Computed values

gaseous PGMEA, name: 1-methoxy-2-propyl acetate by ωB97M-V//ωB97X-D3(BJ) (remark: the ion is at best metastable) => proportion of C 2p character in the extra electron's orbital at the fragmented anion geometry 86 %, proportion of H 1s character in the extra electron's orbital at the fragmented anion geometry 8 %, square root of the mean-square radius of the fragmented anion's excess-electron orbital 1.4 Å
gaseous Ni(CO)3(PH3), name: tricarbonyl(phosphine)nickel by ωB97M-V//ωB97X-D3(BJ) => proportion of C 2p character in the extra electron's orbital at the fragmented anion geometry 60 %, proportion of O 2p character in the extra electron's orbital at the fragmented anion geometry 23 %, contribution from outside the free atoms' occupied shells to the added electron's orbital in the fragmented anion 12 %, square root of the mean-square radius of the fragmented anion's excess-electron orbital 2.4 Å
gaseous CH2FCl, name: chlorofluoromethane by ωB97M-V//ωB97X-D3(BJ) => proportion of C 2p character in the extra electron's orbital at the fragmented anion geometry 83 %, proportion of F 2p character in the extra electron's orbital at the fragmented anion geometry 11 %, square root of the mean-square radius of the fragmented anion's excess-electron orbital 1.1 Å